First-principles data

Formula	Symmetry	System	Functional	Remark	Result	experimental value
hydroxylated MgO(111), with 13.1 bridging OH per nm²	-	surface O atom (bonded to H and 3 Mg, and to C of the adsorbate; donating an H bond to O; 0.3 Å above the adsorbate-free surface's top heavy atom) beside intact adsorbed CF2, coverage 1.09 per nm²	r2SCAN+rVV10	at best metastable, as a reacted form is lower	bond length O-H 0.99 Å; shortest bond length O-Mg 2.21 Å; longest bond length O-Mg 2.41 Å; bond length O-C (to the adsorbate) 1.49 Å; hydrogen-bond length from H to its acceptor (donated to O) 1.93 Å	-
the gas-phase protolysis GaH(C2H5)2 + H2 → GaH2(C2H5) + C2H6	-	-	transition-state theory with Eckart tunneling on CCSD(T)//ωB97X-D3(BJ)	the same calculation in ωB97M-V missed its lab check on rates; its basis overbinds saddles with such heavy atoms, so the barrier is probably too low	log10 of the rate constant in cm³ molecule⁻¹ s⁻¹ (100 °C, high-pressure limit) -29.8; log10 of the rate constant in cm³ molecule⁻¹ s⁻¹ (200 °C, high-pressure limit) -26.2; log10 of the rate constant in cm³ molecule⁻¹ s⁻¹ (300 °C, high-pressure limit) -23.8; log10 of the rate constant in cm³ molecule⁻¹ s⁻¹ (400 °C, high-pressure limit) -22.1	-
Fe atom at an interstitial site inside a suspended 1T-PtSe2 monolayer	-	-	rev-vdW-DF2	not checked against measurements	formation energy when neutral (from bcc Fe) 2.02 eV	-
a-SiO2/1L-MoS2 heterostructure	-	Mo atom (bonded to 1 F at 2.20 Å and 5 S at 2.37 to 2.39 Å; bonded to the added F; 3.1 Å into the monolayer MoS2 from the other interface) at an S vacancy with added 2 F (charge 0; 0.8 Å into the monolayer MoS2 from the interface) in a stack	HSE06 ΔSCF on HSE06+D3(BJ) geometries	atoms' shifts narrowly missed their lab check; one small model of the interface	core-level Mo 3d binding-energy shift (relative to the same atom without the defect) 0.41 eV	-
amorphous In-Ga-Zn oxide (In:Ga:Zn = 5:1:6)	-	O atom (of a hydroxyl; neighbours Ga at 1.96 Å (which has 5 O), In at 2.18 Å (6 O), Zn at 2.33 Å (5 O); H at 0.974 Å; 0.97 Å from the defect) at interstitial H (charge -1; as a hydroxyl; nearest metals Zn at 2.4 Å, Zn at 2.4 Å, Zn at 2.4 Å, Ga at 2.6 Å and In at 2.7 Å)	r2SCAN meta-GGA	such values missed their lab check; a learned potential made the glass; it may ionize in a larger cell; metals trap two of the electrons, and in HSE06 such forms are almost never as stable as charge +1; includes a lasting rearrangement of the glass	quadrupole coupling C_Q of ¹⁷O -6.32 MHz; field-gradient asymmetry η 0.61	-
tetragonal SrTiO3	I4/mcm	Ru on Ti's site, charge 0, spin 1, about C1 symmetry, nucleus: Ru with 6 O at 1.90 to 2.01 Å, part of the defect and with the most spin	HSE06 hybrid DFT	not checked against measurements; some of the distortion may be the host's own	quadrupole coupling eQVzz/h of ¹⁰¹Ru 119 MHz; field-gradient asymmetry η 0.03	-
Nb atom dissolved interstitially in amorphous Ti37Al27C36	-	relaxed from the largest voids, mean over sites	RPBE on r2SCAN geometries	the same calculation in r2SCAN missed its lab check; a learned potential made the glass; an estimate, as the glass settled further at some sites; other atoms move most in some hops; single hops understate the barrier to diffusion	solution energy at the easiest hop's saddle (against bulk Nb) 1.34 eV	-
protolysis CrO2Cl2 + (CH3)3CNH2 → CrO2((CH3)3CNH)Cl + HCl (gas phase)	-	-	transition-state theory with Eckart tunneling on ωB97M-V//ωB97X-D3(BJ)	this method missed its lab check on rates	log10 of the reaction probability per collision (100 °C, high-pressure limit) -11.7; log10 of the reaction probability per collision (200 °C, high-pressure limit) -10.5; log10 of the reaction probability per collision (300 °C, high-pressure limit) -9.8; log10 of the reaction probability per collision (400 °C, high-pressure limit) -9.2	-
elementary step CH3CH2I(ad) → CH2CH2I(ad) + H(ad) on acac-modified Rh(111) (ligand density 1.9 nm⁻²)	-	1.57 nm² cell, acac: acetylacetonate	optB88-vdW//rev-vdW-DF2	the same calculation in rev-vdW-DF2 missed its lab check on clean surfaces' barriers; any barrier to entering the layer is left out	energy of the transition state relative to the gas-phase reactant -0.16 eV	-
unmodified cobalt (0001)	-	ordered monolayer of the phosphonic acid C10H6F17O3P (R-PO(OH)2 → RPO3* + H2, R = 1H,1H,2H,2H-perfluorodecyl), 3.17 molecules per nm², 1 per cell	optB88-vdW on rev-vdW-DF2 geometries	not checked against measurements; uncertain by about 0.2 μB	change in the ferromagnetic slab's spin moment on coating 0.3 μB per molecule	-
amorphous gallium zinc oxide with an atomic Ga:Zn ratio of 1:2	-	O atom (bonded to 2 Ga and 1 Zn; to 2 Ga and 2 Zn without the defect; 3.25 Å from the defect) at an O vacancy (charge +2; the missing O was bonded to 1 Ga and 2 Zn; nearest metals Zn at 1.9 Å, Ga at 2.2 Å, Zn at 2.6 Å, Ga at 3.2 Å and Ga at 3.9 Å)	r2SCAN meta-GGA	such values missed their lab check; a learned potential made the glass; includes a lasting rearrangement of the glass	quadrupole coupling C_Q of ¹⁷O 5.60 MHz; field-gradient asymmetry η 0.68	-
amorphous In-Ga-Zn oxide (In:Ga:Zn = 1:1:4)	-	In atom (bonded to 6 O; 3.94 Å from the defect) at interstitial H (charge -1; as H on metal; nearest metals Zn at 1.8 Å, Ga at 1.8 Å, Zn at 2.2 Å, Zn at 2.5 Å and Zn at 2.7 Å)	HSE06 on r2SCAN geometries	such values missed their lab check, which had only other elements; a learned potential made the glass; usually not the lowest form at this charge	quadrupole coupling C_Q of ¹¹⁵In -184 MHz	-
distorted form of the adsorbate-free c-TaN(100) surface	-	O atom (bonded to C; one of 2 alike) of intact adsorbed dicobalt hexacarbonyl tert-butylacetylene, coverage 0.65 per nm²	PBEsol ΔSCF on r2SCAN+rVV10 geometries	not checked against measurements; the thin slab distorts; the surface is metastable, as it has a lower form; a lower magnetic state wasn't used; partly dissociated, with a bond stretched by over 18%; the slab is probably too thin, so it may be 0.4 eV off; a charge-transfer final state, so the main line may lie higher	core-level O 1s binding-energy shift (relative to O bonded to C in gaseous CCTBA, after adding the adsorbate-free surface's work function) -3.40 eV	-
TiO(CH3CH(CH3)O)2(ads) → TiO(CH3CH(CH3)O)(ads) + CH3CH(CH3)O(ads) on TiN(100) with N/Ti termination	-	-	r2SCAN+rVV10//rev-vdW-DF2	this method puts whole depositions too far uphill	reaction energy (each species adsorbed separately) 1.20 eV	-
initially bare wurtzite ZnO(10-10), then modified (O replaced by 2 F: 6.0 per nm²)	-	recoil ejection of ZnF from the surface, kick along the outward normal to the group ZnF as a whole with ligands that it shared with its neighbours, which has 1 Zn-O, 2 Zn-F and 1 F-Zn bonds to the surface and whose Zn lies 0.75 Å below the highest atom, 1.34 nm² cell at 0 K, one trajectory after a recoil of 12.09 eV, the departing fragment being the kicked atoms with any ligands that hung on them, less any that have broken away	r2SCAN molecular dynamics	may be off, as the trajectory didn't conserve energy well	force pulling the departing fragment back (at 95.9 fs) 0.09 eV/Å; force pulling the departing fragment back (at 121.77 fs) 1.82 eV/Å; force pulling the departing fragment back (at 156.18 fs) -0.57 eV/Å	-
Ni	Fm-3m	(100) surface plane, unreconstructed	RPBE on rescaled PBEsol geometries	not checked against measurements	surface energy 1.96 J/m2	Ni (Fm-3m): mean surface energy 1.86 J/m²